Cd3ZnS2Te2 (space group Pm)
functional: DFT (PBE)
formation energy: -0.52 eV per atom

Ga1 Nb6 Sb1 (space group Pm-3, #200), superlattice with 1/1 periodicity
functional: PET-OMAD-S (machine-learned potential)
formation energy: -0.26 eV per atom

alpha-CsSnI3 (space group Pm-3m)
functional: BLYP
formation energy: -1.01 eV per atom

Co1 Ta2 W1 (space group Fm-3m, #225)
functional: PET-OMat-S (machine-learned potential)
formation energy: -0.06 eV per atom

Al4 N1 P3 (space group Amm2, #38)
functional: PET-OMAD-S (machine-learned potential)
formation energy: -0.59 eV per atom

ScSbSe2Te, sheet
functional: MACE-MPA-0+D3(BJ) (machine-learned potential)
formation energy: -0.74 eV per atom

Ga1 In2 Se4, sheet
functional: rev-vdW-DF2
remark: doubtful: it includes the strain energy of another functional's geometry
formation energy: -0.41 eV per atom

HgZnTe2 (space group P3m1)
functional: DFT (PBEsol)
formation energy: -0.23 eV per atom

C2 Mo2 Ru1 Ti1 (space group Imm2, #44)
functional: r2SCAN meta-GGA
formation energy: -0.22 eV per atom

Zr2TaTiSi4 (space group Pm), 2 + 2 superlattice
functional: PET-MAD-S 1.6 (machine-learned potential)
formation energy: -0.81 eV per atom

Co2 Ir1 Pt1 Si4 (space group Pm, #6), superlattice with 1/1 periodicity
functional: DFT (PBEsol)
remark: doubtful: it includes the strain energy of another functional's geometry
formation energy: -0.68 eV per atom

Gd1 O3 Sc1 (space group P-3m1, #164), superlattice with 4/4 periodicity
functional: MACE-MPA-0 (machine-learned potential)
formation energy: -3.53 eV per atom

ordered InI0.5Br0.5 (space group Amm2, #38), superlattice with 1/1 periodicity
functional: r2SCAN meta-GGA
formation energy: -0.74 eV per atom

KNaLi2Te2 (space group Pmma), 1 + 1 superlattice
functional: DFT-LDA
remark: doubtful: it includes the strain energy of another functional's geometry
formation energy: -1.05 eV per atom

C4 Cd1 Hg1 In2 Sc2 (space group P-4m2, #115), superlattice with 1/1 periodicity
functional: r2SCAN meta-GGA
remark: doubtful: it includes the strain energy of another functional's geometry
formation energy: 0.71 eV per atom

Al2 Ga1 In3 Sb6 (space group P-4m2, #115)
functional: r2SCAN meta-GGA
remark: doubtful: it includes the strain energy of another functional's geometry
formation energy: -0.23 eV per atom